crystal & space group & method & remark & enthalpy of formation [eV/atom] \\
\hline
bismuth vanadate (BiVO$_4$) & No. 115 & DFT-PBE & - & -1.44 \\
PtNiSi & I-4m2 & PET-OMat-S (machine-learned potential) & doubtful & -0.60 \\